Compound, Symmetry, Method, K2Sb2SSe3–K2Sb2STe3 mixing energy (P1 endmembers as reference) [meV per atom]
K2Sb2STeSe2, "P1, no. 1", HSE06 hybrid DFT, 1.961